Calculated properties

At the HSE06 (relaxed in HSE06) level, interstitial oxygen in amorphous indium gallium zinc oxide (In:Ga:Zn = 3:2:1) (remark: a learned potential made the glass; not checked against measurements, and a related check on crystals missed) shows a standard deviation of the effective electron-electron correlation energy U across sites of 0.37 eV.